DFT results

r2SCAN molecular dynamics gives the O knock-on in indium gallium zinc oxide (InGaZnO$_4$) (layered Ga/Zn-ordered structure (b < a < c), PKA bonded to 1 Ga and 3 In, 182-atom supercell at 0 K, recoil along [-0.05 1 0.05], 39° from aiming at a bonded neighbour, passing 0.5 Å from the O atom 3.3 Å ahead, one trajectory after a 15.7 eV recoil) a final PKA displacement of 4.3 Å.